Computed values

[MACE-MPA-0 (machine-learned potential)] SiGe (P-6m2), +2.4% biaxial strain in the (0001) plane: energy difference ΔE with respect to the unstrained lattice = 13.29 meV atom⁻¹, mean in-plane normal stress in the tension-positive convention = 3.857 GPa
[WC] β-lithium nitride (#194), +1.5% uniaxial strain along [1-100]: energy difference ΔE with respect to the unstrained lattice = 0.578 meV atom⁻¹, uniaxial tensile stress (negative in compression) = 1.358 GPa
[PET-OMAD-S (machine-learned potential)] Na1 Se2 Y1 (#166), -2.4% biaxial strain in the (0001) plane, other dimensions held: energy difference ΔE with respect to the unstrained lattice = 10.27 meV atom⁻¹, mean in-plane normal stress in the tension-positive convention = -2.880 GPa
[PET-MAD-S 1.6+D3(BJ) (machine-learned potential)] Ga1 In1 N3 Sc1 (#156), +0.75% biaxial strain in the (0001) plane: energy difference ΔE with respect to the unstrained lattice = 1.913 meV atom⁻¹, mean in-plane normal stress in the tension-positive convention = 3.680 GPa
[DFT (PBE)] wurtzite indium(III) nitride, +1.5% biaxial strain in the (0001) plane: energy difference ΔE with respect to the unstrained lattice = 5.201 meV atom⁻¹, mean in-plane normal stress in the tension-positive convention = 3.338 GPa
[r2SCAN meta-GGA] MgGeN2 (magnesium germanium nitride) (#156), +3% biaxial strain in the (0001) plane, other dimensions held: energy difference ΔE with respect to the unstrained lattice = 23.01 meV atom⁻¹, mean in-plane normal stress in the tension-positive convention = 9.801 GPa
[AM05] KLiSe (P4/nmm), +1.5% biaxial strain in the (110) plane: energy difference ΔE with respect to the unstrained lattice = 1.532 meV atom⁻¹, mean in-plane normal stress in the tension-positive convention = 0.735 GPa
[DFT-LDA] PtS (P42/mmc), -1.5% uniaxial strain along [001]: energy difference ΔE with respect to the unstrained lattice = 2.410 meV atom⁻¹, uniaxial tensile stress (negative in compression) = -2.912 GPa
[DFT (PBEsol)] rock-salt PbSe (Fm-3m), -3% uniaxial strain along [001]: energy difference ΔE with respect to the unstrained lattice = 12.54 meV atom⁻¹, uniaxial tensile stress (negative in compression) = -4.949 GPa
[PET-MAD-S 1.6 (machine-learned potential)] Al2 Ga1 N1 P2 (#156), -2.25% biaxial strain in the (0001) plane, other dimensions held: energy difference ΔE with respect to the unstrained lattice = 13.01 meV atom⁻¹, mean in-plane normal stress in the tension-positive convention = -5.824 GPa
[PET-OMat-S (machine-learned potential)] Al1 Ga1 N2 (#123), -3% uniaxial strain along [001], other dimensions held: energy difference ΔE with respect to the unstrained lattice = 9.808 meV atom⁻¹, uniaxial tensile stress (negative in compression) = -12.50 GPa
[DFT (PBEsol)] cubic calcium fluoride, +1% uniaxial strain along [001]: energy difference ΔE with respect to the unstrained lattice = 0.420 meV atom⁻¹, uniaxial tensile stress (negative in compression) = 1.429 GPa
[optB88-vdW] CaC2 (calcium acetylide) (#139), +1.6% biaxial strain in the (100) plane: energy difference ΔE with respect to the unstrained lattice = 4.234 meV atom⁻¹, mean in-plane normal stress in the tension-positive convention = 2.665 GPa
[DFT (PBEsol)] cubic strontium chloride, -3% uniaxial strain along [111]: energy difference ΔE with respect to the unstrained lattice = 2.397 meV atom⁻¹, uniaxial tensile stress (negative in compression) = -0.895 GPa
[PET-MAD-S 1.6 (machine-learned potential)] fluorite-type CoSi2 (Fm-3m), +0.75% uniaxial strain along [001]: energy difference ΔE with respect to the unstrained lattice = 0.146 meV atom⁻¹, uniaxial tensile stress (negative in compression) = 0.632 GPa
[DFT (PBEsol)] cubic zinc(II) selenide, +3% biaxial strain in the (110) plane, other dimensions held: energy difference ΔE with respect to the unstrained lattice = 16.07 meV atom⁻¹, mean in-plane normal stress in the tension-positive convention = 4.034 GPa